DFT results

compound	case	functional	remark	isotropic hyperfine constant A_iso of ¹¹⁵In [MHz]	¹¹⁵In hyperfine coupling tensor principal component (smallest in magnitude) [MHz]	¹¹⁵In HFCC (intermediate-magnitude principal component) [MHz]	largest-magnitude principal value of the ¹¹⁵In hyperfine tensor [MHz]
amorphous InGaZnO_x (In/Ga/Zn molar ratio 1/2/1)	In atom (neighbours O at 2.08, 2.12, 2.22, 2.26 and 2.34 Å; nearest metal Ga at 2.98 Å; 3.16 Å from the defect) at an O vacancy holding one H (charge 0; as H on metal; the missing O was bonded to 2 In and 1 Ga; nearest metals Ga at 2.0 Å, In at 2.1 Å, In at 2.2 Å, In at 3.2 Å and Zn at 3.3 Å)	r²SCAN	not checked against measurements; a learned potential made the glass; it may ionize in a larger cell; this method's Ga and In couplings were 30 to 70% too small in two measured radicals; the isotropic part lacks core polarization; this form is never the stable one in HSE06	1149	1129	1129	1188
amorphous InGaZnO_x (In/Ga/Zn molar ratio 4/2/3)	In atom (neighbours O at 2.07, 2.12, 2.13, 2.16 and 2.34 Å; nearest metal Zn at 3.11 Å; 5.35 Å from the defect) at an O vacancy holding one H (charge 0; as H on metal; the missing O was bonded to 3 In; nearest metals In at 2.1 Å, In at 2.2 Å, In at 2.3 Å, Ga at 3.0 Å and Zn at 3.4 Å)	LAK on r2SCAN geometries	not checked against measurements; a learned potential made the glass; it may ionize in a larger cell; the isotropic part lacks core polarization; this form is never the stable one in HSE06	94.0	93.0	93.0	95.0
amorphous In-Ga-Zn oxide (In:Ga:Zn = 1:4:1)	In atom (neighbours O at 2.03, 2.09, 2.14, 2.24 and 2.46 Å; nearest metal Ga at 3.19 Å; 2.17 Å from the defect) at an O vacancy with one H 2.3 Å away (charge 0; as H on metal; the missing O was bonded to 1 In and 2 Ga; the metals nearest to the vacant site are Ga at 1.7 Å, Ga at 2.0 Å, In at 2.2 Å, Zn at 3.1 Å and Ga at 3.2 Å)	HSE06 on r2SCAN geometries	not checked against measurements; a learned potential made the glass; this method's Ga and In couplings were 30 to 70% too small in two measured radicals; the isotropic part lacks core polarization; this form is never the stable one in HSE06	210	201	202	227
a-InGaZnO4 (cooling rate 270 K/ps)	In atom (neighbours O at 2.11, 2.16, 2.21 and 2.23 Å; nearest metal Zn at 2.86 Å; 3.44 Å from the defect) with the most spin in its sphere at an O vacancy holding one H (charge 0; as H on metal; the missing O was bonded to 1 In and 2 Ga; nearest metals Ga at 1.7 Å, Ga at 1.7 Å, Zn at 2.9 Å, In at 3.4 Å and Zn at 3.5 Å)	r²SCAN	not checked against measurements; a learned potential made the glass; this method's Ga and In couplings were 30 to 70% too small in two measured radicals; the isotropic part lacks core polarization; this form is never the stable one in HSE06	3724	3644	3648	3880
amorphous oxide of In and Ga in the atomic ratio 1:2	In atom (neighbours O at 2.11, 2.13, 2.25, 2.26, 2.27 and 2.50 Å; nearest metal Ga at 3.10 Å; 4.33 Å from the defect) at an O vacancy holding one H (charge 0; as H on metal; the missing O was bonded to 4 Ga; nearest metals Ga at 1.7 Å, Ga at 2.0 Å, Ga at 2.1 Å, Ga at 2.1 Å and Ga at 3.3 Å)	r²SCAN	not checked against measurements; a learned potential made the glass; this method's Ga and In couplings were 30 to 70% too small in two measured radicals; the isotropic part lacks core polarization; this form is never the stable one in HSE06	189	186	186	197
amorphous oxide of In and Zn in the atomic ratio 1:1	In atom (neighbours O at 2.09, 2.09, 2.11, 2.20 and 2.26 Å; nearest metal Zn at 3.21 Å; 4.7 Å from the defect) at an O vacancy holding one H (charge 0; as H on metal; the missing O was bonded to 3 In; nearest metals In at 2.0 Å, In at 2.3 Å, Zn at 2.8 Å, In at 2.8 Å and Zn at 3.2 Å)	HSE06 on r2SCAN geometries	not checked against measurements; a learned potential made the glass; it may ionize in a larger cell; this method's Ga and In couplings were 30 to 70% too small in two measured radicals; the isotropic part lacks core polarization; this form is never the stable one in HSE06	71.4	69.4	69.7	75.2
amorphous oxide of In and Zn in the atomic ratio 2:1	In atom (neighbours O at 2.09, 2.11, 2.16, 2.20 and 2.25 Å; nearest metal In at 3.20 Å; 3.62 Å from the defect) at an O vacancy with one H 3.6 Å away (charge 0; as H on metal; the missing O was bonded to 3 In; the metals nearest to the vacant site are In at 2.0 Å, In at 2.0 Å, In at 2.7 Å, In at 3.4 Å and In at 3.5 Å)	LAK on r2SCAN geometries	not checked against measurements; a learned potential made the glass; it may ionize in a larger cell; the isotropic part lacks core polarization; this form is never the stable one in HSE06	44.3	42.3	42.7	47.8
amorphous InGaZnO_x (In/Ga/Zn molar ratio 2/3/1)	In atom (neighbours O at 2.13, 2.14, 2.17, 2.25 and 2.30 Å; H at 1.94 Å; nearest metal In at 3.16 Å; 1.94 Å from the defect) at an O vacancy holding one H (charge 0; as H on metal; the missing O was bonded to 3 In; nearest metals In at 2.0 Å, In at 2.1 Å, Ga at 2.4 Å, In at 2.6 Å and Ga at 3.1 Å)	LAK on r2SCAN geometries	not checked against measurements; a learned potential made the glass; it may ionize in a larger cell; the isotropic part lacks core polarization; this form is never the stable one in HSE06	259	247	248	281